| Crystal | System | Theory | Remark | Surface energy [J/m²] |
|---|---|---|---|---|
| D019 AlZr3(0001) | 5.0-Å-thick slab | rSCAN | doubtful: it includes the strain energy of another functional's geometry | 1.73 |